Simulation summary

According to r²SCAN+rVV10, PtNiSi2 [Pmc21] (+1% uniaxial strain along [010]) has a DOS(EF) of 0.243 states/eV per atom.

At the GGA-PBE level, orthorhombic AlZnCuSb2 [Pmmm, #47] shows a DOS(EF) of 0.438 states/eV per atom.

According to r2SCAN meta-GGA, hexagonal TaSiC2 [P6_3mc, #186] (pressure: 9 GPa) has a DOS(EF) of 0.326 states/eV per atom.

At the GGA-PBEsol level, trigonal NbTiBa2Te6 [P-3m1, #164] (remark: doubtful) shows a DOS(EF) of 0.461 states/eV per atom.

At the GGA-PBE level, SnPbGe2 [P-4m2] (-1% uniaxial strain along [001]) (remark: doubtful: the k-mesh, or the interpolation on it, may be too coarse) shows a DOS(EF) of 0.103 states/eV per atom.

At the LDA (VWN) level, hexagonal AgLaO2 [P-6m2, #187] shows a DOS(EF) of 0.082 states/eV per atom.

According to r2SCAN meta-GGA, cubic TiNiPr2O6 [Fm-3m, #225] (pressure: 4 GPa) has a DOS(EF) of 1.938 states/eV per atom, a DOS spin polarization near EF of 100 % and a maximum local spin moment of 2.037 Bohr magnetons.

At the vdW-DF-C09 level, monoclinic PbHgMo4 [C2/m, #12] (pressure: 12 GPa) shows a DOS(EF) of 0.678 states/eV per atom.